DFT results

[HSE06] ScPt2Ag (I4/mmm), Cd substituting for Ag, 1 in 8: energy of substitution = -0.50 eV